Simulation summary

Q: What does GGA-PBEsol give for H at the (11-23)[1-100] symmetric tilt grain boundary in hcp Ru (1.21 solute atoms per nm²) (remark: the same calculation in r2SCAN missed its lab check)?
A: The most negative segregation energy among the sites, from the most stable site in bulk Ru (negative = attractive) is -0.25 eV.